| Compound | Case | Theory | Remark | Result |
|---|---|---|---|---|
| wurtzite GaN | Ca_{Ga}–Mn_{Ga}, spin magnetic moments of 3 and 4 μB in charge states 0 and -1, respectively | DD-r2SCAN | - | transition level above valence band (0/-1) 1.50 eV; transition level below conduction band (0/-1) 2.19 eV |
| reaction Ir(hfac)(CO)2* + O* → Ir(hfac)(CO)* + CO2* on Ir(211) | hfac: hexafluoroacetylacetonate | optB88-vdW//rev-vdW-DF2 | this method puts whole depositions too far uphill | reaction energy (each species adsorbed separately) 0.54 eV |